First-principles data

r2SCAN+rVV10 gives the (11-20) calcium monophosphide surface (space group P-62m) (remark: from the mean of two faces 0.5 eV apart) a semi-local DFT electron affinity (EA) of 1.16 eV and a semilocal ionization energy of 1.75 eV. r2SCAN+rVV10 gives the (001) LaPSe4 surface (space group P21/m) a semi-local DFT electron affinity (EA) of 4.64 eV and a semilocal ionization energy of 6.06 eV. r2SCAN+rVV10 gives the (100) RaSr3Ti4O12 surface (space group I4mm) (remark: from the mean of two faces 3.1 eV apart) a semi-local DFT electron affinity (EA) of 2.80 eV and a semilocal ionization energy of 5.06 eV. r2SCAN+rVV10 gives the (110) surface of KGaTe2 (space group I-42d) (remark: about 0.4 eV more on a face of like energy) a semi-local DFT electron affinity (EA) of 2.93 eV and a semilocal ionization energy of 4.64 eV. r2SCAN+rVV10 predicts that the (110) MgCd3S4 surface (space group P-43m) has a semi-local DFT electron affinity (EA) of 4.31 eV and a semilocal ionization energy of 6.48 eV. r2SCAN meta-GGA gives the (10-1) Ca3Al3N5 surface (space group P-1) a semi-local DFT electron affinity (EA) of 0.15 eV. r2SCAN+rVV10 predicts that the (110) MgZn3Te4 surface (space group P-43m) has a semi-local DFT electron affinity (EA) of 3.68 eV and a semilocal ionization energy of 5.58 eV. r2SCAN+rVV10 gives the (001) Hf2ZrN4 surface (space group Cmcm) (remark: about 1.1 eV less on a face of like energy) a semi-local DFT electron affinity (EA) of 4.93 eV and a semilocal ionization energy of 5.13 eV. r2SCAN+rVV10 predicts that the (001) CaPb2O2Br2 surface (space group C2/m) has a semi-local DFT electron affinity (EA) of 3.36 eV and a semilocal ionization energy of 6.11 eV. r2SCAN+rVV10 gives the (100) surface of Sr3SnO5 (space group I4/mcm) (remark: a learned potential puts a cut that couldn't be used 0.15 J/m² lower; the crystal distorts in a learned potential) a semi-local DFT electron affinity (EA) of 0.22 eV and a semilocal ionization energy of 1.89 eV. r2SCAN+rVV10 predicts that the (010) CdAsP surface (space group I212121) (remark: about 1.2 eV less on a face of like energy) has a semi-local DFT electron affinity (EA) of 4.78 eV and a semilocal ionization energy of 5.60 eV. r2SCAN+rVV10 predicts that the (100) surface of CaSnBr4 (space group C2/m) has a semi-local DFT electron affinity (EA) of 3.69 eV and a semilocal ionization energy of 6.47 eV. r2SCAN+rVV10 predicts that the (010) MgCd2Te3 surface (space group Cc) has a semi-local DFT electron affinity (EA) of 3.99 eV and a semilocal ionization energy of 5.76 eV. r2SCAN meta-GGA predicts that the (0001) K4CdAs2 surface (space group R-3m) has a semi-local DFT electron affinity (EA) of 1.74 eV and a semilocal ionization energy of 2.68 eV. r2SCAN+rVV10 predicts that the (010) SrGe7N10 surface (space group Pc) (remark: a learned potential puts a cut that couldn't be used 0.29 J/m² lower) has a semi-local DFT electron affinity (EA) of 2.92 eV and a semilocal ionization energy of 5.72 eV. r2SCAN+rVV10 gives the (01-12) surface of BaHgO2 (space group R-3m) a semi-local DFT electron affinity (EA) of 1.88 eV and a semilocal ionization energy of 4.81 eV.